At the HSE06+D3 level, monoclinic Be₂F₃I (Cm) shows a shortest Be–neighbor distance in the first coordination shell of 1.545 Å and a maximum first-shell bond length around beryllium of 1.567 Å.